We ran HSE06 on r2SCAN geometries on Zn-substituted 4H-SiC (P63mc, 2.78% of C atoms replaced, dopant density 1.3×10²¹ cm⁻³) (periodic array of neutral dopants, site beside 4 Si (hexagonal), at the undoped r2SCAN lattice, site symmetry 3m, no spin-orbit coupling) (remark: not checked against measurements; another form is close in energy, and other methods may prefer it) and found that its calculated mean energy of the lowest minority-spin impurity band in the gap above the valence band edge is 1.51 eV, its calculated bottom of the lowest-lying minority-spin impurity band within the bandgap, relative to the VBM is 1.36 eV, its calculated E_IB,top − E_VBM for the lowest minority-spin in-gap impurity band is 1.53 eV, its filling of the lowest minority-spin impurity-derived band between the VBM and CBM is 100 %, its share on Zn of the lowest minority-spin impurity band in the gap is 28 % and its weight of the lowest minority-spin in-gap impurity band on the atoms neighboring Zn is 31 %.

When the 4H polytype of SiC (P6₃mc) in which beryllium occupies 1.56% of the silicon sites (7.6×10²⁰ dopants per cm³) (periodic array of neutral dopants, site beside 4 C (hexagonal), at the undoped r2SCAN lattice, site symmetry 3m, no spin-orbit coupling) is calculated with HSE06 on r2SCAN geometries (remark: not checked against measurements; another form is close in energy, and other methods may prefer it; its carriers are neither clearly free nor bound; the valence band edge is ill-defined), the calculated mean energy of the lowest minority-spin impurity band in the gap above the valence band edge is 0.34 eV, the calculated bottom of the lowest-lying minority-spin impurity band within the bandgap, relative to the VBM is 0.22 eV, the calculated E_IB,top − E_VBM for the lowest minority-spin in-gap impurity band is 0.72 eV, the filling of the lowest minority-spin impurity-derived band between the VBM and CBM is 1.0 %, the share on Be of the lowest minority-spin impurity band in the gap is 10 % and the weight of the lowest minority-spin in-gap impurity band on the atoms neighboring Be is 42 %.